CuGaCl4 (space group P-42c); r2SCAN (remark: signs depend on the cell's orientation); Pockels tensor component r41 (electronic part) 0.11 pm/V; Pockels tensor component r63 (electronic part) 0.12 pm/V
cubic ZnSe; r2SCAN (remark: signs depend on the cell's orientation); Pockels tensor component r41 (electronic part) -2.27 pm/V
orthorhombic Ba₅In₄Te₄S₇ (space group #44); r2SCAN and r2SCAN+rVV10 (remark: signs depend on the cell's orientation); Pockels tensor component r23 (electronic part) -0.98 pm/V; Pockels tensor component r42 (electronic part) -1.01 pm/V; Pockels tensor component r33 (electronic part) 1.39 pm/V; Pockels tensor component r13 (electronic part) -0.06 pm/V; Pockels tensor component r51 (electronic part) -0.07 pm/V
trigonal LaMgCuP₂ (space group #156); r2SCAN (remark: signs depend on the cell's orientation); Pockels tensor component r13 (electronic part) 0.61 pm/V; Pockels tensor component r51 (electronic part) 0.60 pm/V; Pockels tensor component r33 (electronic part) 0.31 pm/V; Pockels tensor component r22 (electronic part) 0.08 pm/V